Computed values

Within DFT-PBE, the (010) surface of Lu2Sc3N5 (space group Immm) (6.9 Å film) is found to have a conduction band minimum below the vacuum level of 3.13 eV. the As2In5Sb3(11-20) surface (space group R3m, No. 160) (4.5 Å thick layer) was studied in hybrid DFT (HSE06), where its conduction band minimum below the vacuum level equals 3.47 eV.